Simulation summary

Q: What does PBE+D3 give for Cs2LiBi (Cmcm) (remark: doubtful: it includes the strain energy of another functional's geometry)?
A: The enthalpy of formation is -0.44 eV per atom.

Q: What does r2SCAN meta-GGA give for a sheet of PbSe (remark: doubtful: it includes the strain energy of another functional's geometry)?
A: The enthalpy of formation is -0.42 eV per atom.